{"compound": "Ca5Rh9Si4", "space_group": "P-6m2", "method": "r2SCAN", "volume [Å³ per atom]": 17}